Calculated properties

Task: estimate the r²SCAN+rVV10 result for a 6-atom iron nucleus on the clean RuO2(110) surface (most stable configuration found, no reaction with the surface) (remark: this method missed its lab check; rests on an intact structure that is metastable against reacting with the surface; the slab's magnetism may be an artefact).
Answer: E_b/n relative to isolated adatoms (positive = attractive) 0.28 eV, detachment energy of one atom to an isolated adatom 0.37 eV, energy per atom above the bulk-metal reference 0.45 eV, E_b = (E_slab + n E_atom − E_cluster/slab)/n 4.44 eV, fragmentation energy into adsorbed clusters of 4 and 2 atoms 0.73 eV and fragmentation energy into adsorbed clusters of 3 and 3 atoms 0.60 eV

Task: estimate the r²SCAN on r²SCAN+rVV10 geometries result for a Ga atom (in ClGa; bonded to Cl, and to 2 O of the surface) of the adsorbed product of the step O-GaCl2* + H → O-GaCl* + HCl (earlier: GaCl3 monomer binds at O-H and loses Cl as HCl) on α-cristobalite SiO2(101) with 4.9 single silanols per nm² (coverage 0.61 per nm²) (remark: the product may have lower forms).
Answer: ground-state q_Bader(Ga) 1.25 e, Ga Bader charge (core-hole state, incl. hole charge) 1.68 e, ground-state spin moment localized on Ga 0.38 μ_B, μ_spin(Ga) with the core hole 0.32 μ_B and number of electrons gained by the adsorbate on core-hole formation from Bader analysis, which overestimates the charge transfer 0.36

Q: What does PBEsol give for the band of the skeletal bend at O bonded to Al, C and Ru (mixed with the rock of CH3 bonded to C; the higher in wavenumber of 2 such; one mode per cell) at the reacting site after the step AlMe2(OiPr) → AlMe(OiPr)* + Me* on clean Ru(0001) (1.0 nm² per periodic cell) (remark: not checked against measurements; the product may have lower forms)?
A: The infrared intensity per cell for polarization perpendicular to the surface is 1.9 km/mol.

Task: estimate the r2SCAN result for Ge on Hf's site near the interface of monoclinic HfO2(001) on amorphous SiO2 (distance from interface 2 into m-HfO2: 0.5 Å, site bonded to 7 oxygen atoms) (remark: one site in one model; shallow levels aren't counted).
Answer: stable charge state with the Fermi level at the VBM of monoclinic HfO2 2 e and charge state of lowest formation energy, Fermi level at the CBM of monoclinic HfO2 -2 e

Q: What does r²SCAN+rVV10 give for cubic zinc-blende AlN with 12.5% of the cations substituted by Be and 12.5% by Ge (zero pressure, one Al36Be6Ge6N48 SQS) (remark: not checked against measurements)?
A: The energy referenced to the wurtzite polymorph is 5.1 meV per formula unit.

Q: What does HISS give for Te replacing O in bixbyite indium oxide (spin magnetic moments of 1 and 0 μB in charge states +3 and +2, respectively, metastable in charge state +2) (remark: it has rearranged away from the named sites; one charge is never the lowest (negative U); the host also self-traps holes; such barriers missed their lab check, and real ones can be far lower)?
A: The activation barrier for capture of a hole at charge +2, Marcus model is 0.16 eV.

Task: estimate the PBEsol ΔSCF on HSE06 geometries result for a Si atom (bonded to 3 O at 1.63 to 1.68 Å and 1 Si at 2.58 Å; 1.4 Å from the defect's centre; 2.0 Å into the amorphous SiO2 from the interface) at an O vacancy (charge 0; 3.1 Å into the amorphous SiO2 from the interface) in a stack of a-ZrO2-coated a-SiO2 (remark: atoms' shifts narrowly missed their lab check; one small model of the interface; the frozen core made Si's shifts 12% too large in test molecules).
Answer: Si 2p BE shift (reference: mean peak position inside the amorphous SiO2, defect absent) -0.43 eV, Si 2p ΔBE (initial-state part, ref. mean BE inside a-SiO2 without the defect) 0.36 eV and final-state contribution to the Si 2p core-level shift relative to the mean line inside defect-free amorphous SiO2 -0.79 eV

Task: estimate the ωB97X-D3(BJ) result for the gas-phase oxidative addition Ru(dmbd)(CO)2 + GeH4 → RuH(GeH3)(dmbd)(CO)2 (dmbd: 2,3-dimethylbutadiene) (remark: the bond is only partly broken in the product).
Answer: molar reaction entropy Δ_rS at T = 298 K and p = 1 bar -164.5 J/(mol K) and ΔZPE_rxn 9.3 kJ mol⁻¹

Q: What does r²SCAN+rVV10 give for a Cl atom (in Cl4Mo; bonded to Mo, and to Cu of the surface; one of 2 alike) of the adsorbed product of the step MoCl5 → MoCl4* + Cl* on clean Cu(110) (θ = 0.93 nm⁻²) (remark: the product may have lower forms)?
A: The interatomic distance between bonded Cl and Mo atoms is 2.43 Å, the Cl–Cu bond length to the surface is 2.24 Å and the z coordinate relative to the highest non-hydrogen atom of the slab without adsorbate is 2.3 Å.

Task: estimate the r2SCAN result for a freestanding 0.21-nm-thick (110)-oriented thin film of AlOs (Pm-3m, no. 221) (1 monolayer) (remark: this method missed its lab check on elements' work functions; the relaxation wasn't fully converged; magnetic here, unlike the bulk, perhaps spuriously).
Answer: WF 4.94 eV

Q: What does r2SCAN give for In at the coincidence interface of Mo(110) with N-terminated TiN(111) (one solute atom per 0.98 nm², matched at 14:13 surface cells, rotated by 0.8°, TiN strained by 0.2% and -2.7%) (remark: this method missed its lab check; an idealized interface, with no sites tried inside the TiN; the fracture surfaces are metastable)?
A: The Rice-Wang strengthening energy per solute atom (positive = strengthening, negative = embrittling), solute remaining on the Mo surface is -2.19 eV and the change in work of separation per unit area (solute on the Mo fracture surface) is -0.36 J/m^2.

Q: What does RPBE//rev-vdW-DF2 give for the Langmuir–Hinshelwood step Al(CH3)2* + NiCl2* → Al(CH3)2Cl* + NiCl* on Ni(111) (remark: this method puts whole depositions too far uphill; a bond is so stretched that an adsorbate may be little more than its pieces; a pose with a barely broken bond is lower)?
A: The Δ_rE for separately adsorbed species is 0.36 eV.

Task: estimate the r²SCAN molecular dynamics result for the recoil ejection of TiO2 from the surface of clean TiN(100) after replacing N with 2 O at 1.4 nm⁻² (13.15 eV outward normal kick, whole TiO2 moiety with shared ligands, anchored by 4 Ti-N and 4 O-Ti bonds, Ti 1.65 Å below the highest atom, 0.71 nm² cell, 0 K, 1 trajectory).
Answer: Δz(TiO2, t = 97.62 fs) 3.51 Å, Δz(TiO2, t = 122.35 fs) 4.00 Å and Δz(TiO2, t = 151.57 fs) 4.53 Å

Task: estimate the HISS result for Mo replacing Ga in beta-gallium oxide (4-fold O-coordinated Ga site, mean distance 1.84 Å, total magnetic moment 0 μB for q = +3 and 1 μB for q = +2, metastable configuration for q = +2).
Answer: mass-weighted structural difference ΔQ = (Σ m_i ΔR_i²)^½ between charge states +3 and +2 2.92 amu^½ Å and maximum atomic displacement between charge states +3 and +2 0.21 Å

Task: estimate the PBEsol result for the band of the torsion of CH3 bonded to Al (one mode per cell) at the reacting site after the step O-SiMe3* + Al2Me6 → O-Al2Me5* + SiMe4 (earlier: SiMe3(NMe2) binds at O-H and loses NMe2 as HNMe2) on hydroxylated α-Al2O3(0001) slab bearing 15.3 bridging OH per square nanometer of surface (1.4 nm² per periodic cell) (remark: such values missed their lab check in r2SCAN+rVV10; the product may have lower forms; less sure, as it couples to atoms that were held).
Answer: ν̃_harm 307 cm^-1

Task: estimate the transition-state theory with Eckart tunneling on ωB97M-V//ωB97X-D3(BJ) result for the protonolysis reaction Si(CH3)(OH)3(g) + H2O(g) → Si(OH)4(g) + CH4(g) (remark: this method missed its lab check on rates).
Answer: log₁₀[k_∞(100 °C)/(cm³ molec⁻¹ s⁻¹)] -36.8, log₁₀[k_∞(200 °C)/(cm³ molec⁻¹ s⁻¹)] -32.3, log₁₀[k_∞(300 °C)/(cm³ molec⁻¹ s⁻¹)] -29.3 and log₁₀[k_∞(400 °C)/(cm³ molec⁻¹ s⁻¹)] -27.2

Task: estimate the r²SCAN+rVV10 result for a perovskite cell of 8 CaTiO3 units with co-substitution of 2 Ca by Na and 2 Ti by Nb (single SQS, zero stress, space group P1) (remark: not checked against measurements).
Answer: average length of the bonds to niobium 1.971 Å, minimum first-shell bond length R_min of Nb 1.897 Å, effective number of nearest neighbors around Nb 5.8, max. Nb displacement from ideal site 0.10 Å and max. O displacement from ideal site 0.54 Å

Q: What does RPBE ΔSCF on r²SCAN+rVV10 geometries give for a C atom (bonded to H and 2 N; C-N 1.33 to 1.35 Å) of intact adsorbed 1,2,4-triazole on clean Co(0001) (θ = 1.19 nm⁻²) (remark: not checked against measurements)?
A: The core-level C 1s binding-energy shift (relative to C bonded to H and 2 N in gaseous triazole, 1.32 and 1.36 Å from its heavy neighbours, after adding the adsorbate-free surface's work function) is -1.47 eV.

Q: What does PBEsol give for polar orthorhombic (Pca21) HfO2 with La on 12.5% of the cation sites and compensating vacancies on 3.12% of the O sites (clamped to the polar phase's (001) plane at 0% biaxial strain, in its own lowest orientation, one quasi-random Hf28La4O62 cell) (remark: not checked against measurements)?
A: The energy referenced to the polar Pca21 film is 0.0 meV per formula unit.

Q: What does r2SCAN give for platinum interstitial in amorphous HfO2 (total charge +1, E_F halfway between the band edges, sample mean over cells with the metal at each cell's lowest-energy site) (remark: not checked against measurements; a learned potential made the glass; the glass settled further in some cells)?
A: The solution energy with respect to elemental bulk Pt is 2.83 eV and the insertion energy relative to an isolated Pt atom is -2.83 eV.

Task: estimate the r²SCAN+rVV10 result for PH3 on fluorinated MgO(111) (13.1 bridging F/nm²) (undissociated, 1.09 molecules/nm²).
Answer: minimum nonbonded P(ads)···F(surf) distance 3.12 Å and largest change in P–H bond distance upon adsorption 0.001 Å

Task: estimate the r2SCAN result for H diffusion in bulk hcp Ti (remark: this method missed its lab check).
Answer: energy barrier for interstitial H migration 0.55 eV

Q: What does r2SCAN give for sodium-doped ZnTe (F-43m) with a dopant concentration of 5.6×10²⁰ atoms/cm³ (3.12% of the zinc replaced) (ordered neutral dopants, undoped-host lattice (r2SCAN+rVV10), site sym. -43m) (remark: not checked against measurements)?
A: The average bond length around Na is 2.840 Å, the distance of Na from the ideal lattice position is 0.00 Å and the average bond length of the replaced host atom before doping is 2.633 Å.

Task: estimate the PBEsol result for the band of the rock of CH3 bonded to Si (mixed with the antisymmetric Si-C stretch of CH3 bonded to Si; the 2nd highest in wavenumber of 3 such; 2 modes per cell) at the reacting site after the step N-H* + SiMe3(NMe2) → N-SiMe3* + HNMe2 on GaN(10-10), with one NH2 on each top Ga and one H on each top N (1.0 nm² cell) (remark: another conformer than in r2SCAN+rVV10; the product may have lower forms).
Answer: intensity-weighted mean harmonic frequency 738 cm^-1

Task: estimate the HSE06 result for Si replacing B complexed with a vacant B site in h-boron nitride (P63/mmc, no. 194) (at the measured lattice, charge -1, spin 1/2, about C1 symmetry, nucleus: N with 3 B at 1.43 to 1.47 Å, 2.43 Å from the atom with the most spin).
Answer: PAW-sphere p spin population of the atom 0.021 electrons

Q: What does r²SCAN+rVV10 give for layered hexagonal (held flat) AlN with Sr on 12.5% of the cation sites and Si on 12.5% of the cation sites (stress-free, one quasi-random Al36Sr6Si6N48 cell)?
A: The V/N_cation is 21.47 Å3 and the c-to-a ratio is 1.275.

Q: What does r²SCAN+rVV10 give for dimethylaminotrimethylsilane adsorbed on the bare (110) surface of IrO2 (undissociated, 0.83 molecules/nm²) (remark: this method missed its lab check; distant slab atoms move, so it may depend on the cell's size; the thin slab distorts; at best metastable, as a reacted form is lower in r2SCAN+rVV10)?
A: The E_slab+ads − E_slab − E_ads,free is -2.95 eV.

Task: estimate the RPBE//rev-vdW-DF2 result for MoO2I2(ads) → MoOI2(ads) + O(ads) on Mo(110) at a Zn precoverage of 14.3 nm⁻² (slab cell with a surface area of 1.12 nm²) (remark: an adsorbed state may be short-lived; it may split as it lands; DFT didn't follow the whole path).
Answer: activation energy from the adsorbed reactant 1.04 eV

Q: What does G0W0@ωB97X-D3(BJ)//ωB97X-D3(BJ) give for gaseous La(OH)3 (name: trihydroxolanthanum) (remark: not checked against measurements)?
A: The ionisation energy of occupied level 7, counted from the highest, degenerate levels grouped is 25.6 eV, the ionisation energy of occupied level 8, counted from the highest, degenerate levels grouped is 28.8 eV and the ionisation energy of occupied level 9, counted from the highest, degenerate levels grouped is 29.5 eV.

Q: What does HSE06 give for Sn replacing In in ordered In0.25Al0.75As (P-43m, no. 215) (alloy with an ordered atomic arrangement)?
A: The r_min(Sn–As), charge state q = 0 is 2.66 Å, the displacement of Sn from the lattice site in charge state 0 is 0.01 Å, the r_min(Sn–As), charge state q = -1 is 2.62 Å and the displacement of Sn from the lattice site in charge state -1 is 1.26 Å.

Q: What does r²SCAN ΔSCF on r²SCAN+rVV10 geometries give for a Ti atom (in C6H18N3O3Ti; bonded to 3 N, and to O of the surface) of the adsorbed product of the step O-Ti(NMe2)3* + O3 → O-Ti(NMe2)2(NMeCH2-OOOH)* (earlier: Ti(NMe2)4 binds at O-H and loses NMe2 as HNMe2) on OH-terminated anatase TiO2(001) (4.7 terminal OH nm⁻²) (θ = 0.78 nm⁻²) (remark: not checked against measurements; the real surface's full reconstruction is left out; the product may have lower forms; less sure for a transition metal in a compound)?
A: The core-level Ti 2p3/2 binding-energy shift (relative to Ti bonded to 4 N in gaseous Ti(NMe2)4) is 0.86 eV, the initial-state part of the Ti 2p3/2 shift (relative to Ti bonded to 4 N in gaseous Ti(NMe2)4) is 1.64 eV and the final-state (screening) part of the Ti 2p3/2 shift (relative to Ti bonded to 4 N in gaseous Ti(NMe2)4) is -0.78 eV.

Q: What does ωB97M-V/SMD//B3LYP-D4 give for the second transition state in the aqueous oxidation of the Si-Si bond of SiF3-Si(SiH3)2GeH3 (a cluster model of SiGe) by H2O2 (3 further explicit waters, etchant at 1 mol/L, multistep oxidation; at this point: Si-O forms, Si-Si breaks, O-O breaks and H transfer)?
A: The Wiberg bond index (WBI) for the Si-Si bond to the departing group is 0.63, the intrinsic atomic orbital partial charge on the central silicon atom is 1.78 e and the IAO charge q(Si) of the leaving atom is -0.18 e.